Calculated properties

We ran PBEsol on the hcp Ru (21-31) twin grain boundary with S solute atoms (1.07 at/nm² of solute) (remark: the same calculation in r2SCAN missed its lab check) and found that its segregation energy from its most stable site in bulk Ru (negative if bound) (most stable site) is -2.56 eV.